Simulation summary

SevenNet-0 (machine-learned potential) run on Sc2InN3 [P-3m1], (10-10) surface, 11.2 Å film finished: surface formation energy = 2.14 J/m²
Stillinger-Weber (force field) run on zinc-blende ZnS(110) surface, slab thickness = 13.3 Å finished: surface formation energy = 1.19 J/m²